Simulation summary

compound; symmetry; system; functional; remark; result; expt.
ZrPd2O6; P-31m, trigonal; Ag on the Pd site (Ag_Pd), substituted fraction x = 1/6; LDA; doubtful; "total magnetic moment per cell 0.428 μB; largest single-site spin moment (m_max) 0.138 μB"; -
La2Ir2O7; Fd-3m, cubic; S on the O site (S_O) (next to 4 La), substituted fraction x = 1/28; r²SCAN; -; mean density of states in a window of roughly ±0.4 eV centred on EF 0.415 states/eV per atom; -
RbGeVCl6; P312, trigonal; (11-20)-oriented surface, t_film = 9.8 Å; GGA-PBEsol; -; WF 5.10 eV; -
Ca4La; R-3m, rhombohedral; neutral vacancy on the Ca sublattice (V_Ca) (next to 12 Ca), 35 atoms per supercell; HSE; -; mean density of states in a window of roughly ±0.4 eV centred on EF 1.075 states/eV per atom; -
Si2C; Cm, monoclinic; -; mBEEF; -; mean density of states in a window of roughly ±0.4 eV centred on EF 0.102 states/eV per atom; -
MgB4; Pnma, orthorhombic; (001)-oriented surface, t_film = 11.1 Å; SCAN+rVV10; -; WF 3.73 eV; -
chalcopyrite CuGaS2; -; Sn on the Ga site (Sn_Ga), substituted fraction x = 1/8; mBEEF; doubtful; calculated widest DOS gap near the Fermi level EF 0.367 eV; undoped CuGaS2 (chalcopyrite, I-42d): band gap = 2.49 eV (direct)
TiV5; P2/m, monoclinic; -; GGA-PBEsol; -; "mean density of states in a window of roughly ±0.4 eV centred on EF 1.635 states/eV per atom; G_VRH 32.20 GPa; Young's modulus (Voigt–Reuss–Hill average) 91.06 GPa; polycrystalline Poisson's ratio ν (Hill average) 0.414; polycrystalline longitudinal elastic wave velocity vl 5.943 km/s; speed of sound (shear waves, polycrystal) 2.279 km/s"; -